Task: estimate the DFT-HSE06 result for Cd1 In1 Li1 Se3 (010) (No. 8) (10.5 Å thin film).
Answer: electron affinity 3.89 eV

Q: What does DFT (LDA) give for Hf1 Pd1 Ta1 Ti1 (110) (No. 99) (11.4 Å thin film)?
A: The workfunction is 3.90 eV.